GaNiPdZr (No. 216), lattice parameters set to ZrPdNiSn values; HSEsol; net magnetization 0.10 Bohr magnetons per atom
HfZrCN (R3m); PBEsol; basal-plane ρe-ph at 300 K 10.92 μΩ-cm; phonon-limited resistivity along the c axis at 300 K 11.08 μΩ-cm; electron-phonon coupling constant λ 0.439; electron MFP at 300 K 9.802 nm